Simulation summary

With DFT-LDA, we obtain for orthorhombic MoTaHf₂Ge₂ in #26 (remark: doubtful: it includes the strain energy of another functional's geometry) an enthalpy of mixing ΔH_mix from the Pnma end members HfMoGe and HfTaGe of -42.46 meV/atom.